Q: What does LAK give for CsCdAs (space group P4/nmm)?
A: The calculated band-gap energy is 0.6 eV.

Task: estimate the r2SCAN+D3(BJ) result for Hf2TaNbS4Se4 (space group C2/m).
Answer: min. optical phonon freq. at Γ (imag. as negative) 67.84 cm-1

Q: What does mBEEF give for SrPbN2 (space group I-42d)?
A: The orientationally averaged effective hole mass (harmonic average) is 0.894 m_e.

Task: estimate the PET-MAD-S 1.6 (machine-learned potential) result for the barium vanadium nitride BaVN3 (space group Cmcm).
Answer: min. optical phonon freq. at Γ (imag. as negative) -122.1 cm-1

Task: estimate the DFT (r2SCAN) result for SrYZn intermetallic (space group P4/nmm).
Answer: formation energy from the elements -0.1 eV/atom

Task: estimate the SCAN result for Li2Te (space group P4/nmm) (remark: doubtful: it includes the strain energy of another functional's geometry).
Answer: formation energy from the elements -1.1 eV/atom
In experiments on Li2Te (Fm-3m), the formation enthalpy is -85 kcal/mol, or -1.23 eV/atom (298 K).

Q: What does PET-OMAD-S+D3(BJ) (machine-learned potential) give for AlBAs2 (space group P-4m2) (+1% biaxial strain in the (001) plane)?
A: The V/N is 18 Å^3/atom.

Q: What does PET-OMAD-S (machine-learned potential) give for LuMo5 intermetallic (space group P4/mmm)?
A: The V/N is 17 Å^3/atom.

Q: What does PBEsol+DMFT give for the tin titanium telluride Sn2TiTe6 (space group R-3)?
A: The maximum dynamically screened moment of a d shell in the paramagnetic state is 0.157 μB, the largest unscreened (instantaneous) d-shell local moment is 1.550 μB and the ratio of the quasiparticle effective mass to the band mass is 1.045.

Task: estimate the PET-MAD-S 1.6 (machine-learned potential) result for InLaYAl (space group F-43m).
Answer: Hill shear modulus 18.49 GPa, Young's modulus E in the Hill approximation 49.72 GPa, elastic modulus C11 61.14 GPa, elastic modulus C12 49.50 GPa, elastic modulus C44 38.01 GPa and Poisson's ratio from the Hill-averaged bulk and shear moduli 0.345

Q: What does DFT (LDA) give for Zr4CoCu intermetallic (space group Cmmm)?
A: The V/N is 17 Å^3/atom.

Q: What does DFT (LDA) give for AgAl intermetallic (space group I4_1/amd) (remark: doubtful)?
A: The ⟨vF⟩ is 9.249 10⁵ m/s.

Q: What does r2SCANh give for the lithium titanium fluoride Li2TiF6 (space group P-31m)?
A: The calculated lowest direct bandgap is 6.450 eV.

Q: What does DFT (LDA) give for Bi4Se4Br3Cl (space group Cm)?
A: The calculated band-gap energy is 1.1 eV.

Task: estimate the DFT-PBEsol result for the europium cobalt phosphide EuCo2P2 (space group I4/mmm).
Answer: V/N 14 Å^3/atom

Task: estimate the rVV10 result for Ge2Sb2Se5 (space group R3m).
Answer: elastic modulus C44 8.46 GPa and Poisson's ratio from the Hill-averaged bulk and shear moduli 0.329

Task: estimate the hybrid DFT (HSE06) result for CsRbAuF6 (space group Cm) (remark: doubtful: the average over energy may be far from the value at the Fermi level itself, and can even change the other way).
Answer: density of states within about 0.2 eV of the Fermi energy 0.575 states/eV per atom

Task: estimate the SevenNet-l3i5 (machine-learned potential) result for the titanium boride Ti2B (space group R3m).
Answer: min. optical phonon freq. at Γ (imag. as negative) 85.30 cm-1

Q: What does WC give for BaMgPH (space group P6_3mc)?
A: The V/N is 23 Å^3/atom.

Q: What does DFT (r2SCAN) give for GdLaO2 (space group C2/m)?
A: The magnetic moment is 1.7 μB/atom.

Task: estimate the DFT-PBEsol result for the cesium lithium manganese telluride CsLiMnTe2 (space group I-4m2) (biaxial ε∥ = -1.6%, (001) plane) (remark: not the ground state).
Answer: V/N 30 Å^3/atom

Q: What does DFT (r2SCAN) give for Zr4ZnC2Sb (space group P-6m2) (fixed Zr4SnC2Sb cell)?
A: The density of states within about 0.2 eV of the Fermi energy is 0.548 states/eV per atom.

Task: estimate the HSE12s result for SnSiGe2 (space group P3m1) (at p = 1.5 GPa).
Answer: calculated band-gap energy 0.0 eV

Task: estimate the MS0 result for Mo2SSe2Te (space group R3m) (biaxial ε∥ = +1.2%, (0001) plane).
Answer: calculated band-gap energy 0.3 eV